First-principles data

Ti2V3Ru2Cd3 (space group P4/mmm) was studied in r²SCAN, where its shear modulus equals 47 GPa and its modulus of elasticity equals 125 GPa.

CoBe₃Zn₂ (space group R3̄m) was studied in r²SCAN, where its shear modulus equals 106 GPa and its modulus of elasticity equals 255 GPa.

Within r²SCAN, CoPt₂Cu (space group R3̄m) is found to have a shear modulus of 88 GPa and a modulus of elasticity of 232 GPa.

Ni₄GeSi₇ (space group P4̄3m) was studied in r²SCAN, where its shear modulus equals 54 GPa and its modulus of elasticity equals 146 GPa.

SrLa₂IrO₆ (space group P2₁/c) was studied in r²SCAN, where its shear modulus equals 41 GPa and its modulus of elasticity equals 112 GPa.

Within r²SCAN, KTi₆Ru₆Al₂Bi₂ (space group Pmm2) is found to have a shear modulus of 57 GPa and a modulus of elasticity of 137 GPa.

Cu4Sn3Sb (space group P-6m2) was studied in r2SCAN+rVV10, where its shear modulus equals 38 GPa and its modulus of elasticity equals 100 GPa.

Within r²SCAN, D022 TaPt3 (space group I4/mmm) is found to have a shear modulus of 118 GPa and a modulus of elasticity of 311 GPa.

Si₂As₂H₇ (space group P1̄) was studied in r²SCAN, where its shear modulus equals 3 GPa and its modulus of elasticity equals 6 GPa.

Ni₂Si₃P₃ (space group R3̄) was studied in r²SCAN, where its shear modulus equals 72 GPa and its modulus of elasticity equals 182 GPa.

Within r²SCAN, TiTa₂C₂ (space group C2/c) is found to have a shear modulus of 105 GPa and a modulus of elasticity of 275 GPa.

KBiTe2 (space group Fd-3m) was studied in r2SCAN+rVV10, where its shear modulus equals 18 GPa and its modulus of elasticity equals 46 GPa.

Within r2SCAN+U, triclinic CuWO4 (space group P-1) is found to have a shear modulus of 58 GPa and a modulus of elasticity of 149 GPa.

Within r²SCAN, Zr₃GeN (space group Cmcm) is found to have a shear modulus of 98 GPa and a modulus of elasticity of 245 GPa.

V2GeAs3 (space group C2/m) was studied in r²SCAN, where its shear modulus equals 82 GPa and its modulus of elasticity equals 197 GPa.

Within r²SCAN, tetragonal niobium oxide phosphate is found to have a shear modulus of 59 GPa and a modulus of elasticity of 134 GPa.